O-site C with added H close to the a-HfO2/a-InGa3Zn2O8 interface, 6.8 Å into the amorphous InGa3Zn2O8 from interface 2 by HSE06 (remark: one site in one model; shallow levels aren't counted; the passivant doesn't stay bonded at the defect; includes a wider rearrangement of the stack) -> q(EF = E_VBM), a-InGa3Zn2O8 7 e, stable charge state with the Fermi level at the conduction band minimum of a-InGa3Zn2O8 -1 e